cubic yttrium(III) oxide, O–H defect pair (O_i–H_i), charge 0, spin 1/2, about C1 symmetry, nucleus: Y with 7 O at 2.25 to 2.38 Å, 2.26 Å from the atom with the most spin | r2SCAN on HSE06 geometries (remark: this charge is never the stable one; the isotropic part lacks core polarization) | ⁸⁹Y Fermi contact coupling a_iso 6.54 MHz | anisotropic ⁸⁹Y hyperfine parameter b (A∥ = a + 2b) -0.52 MHz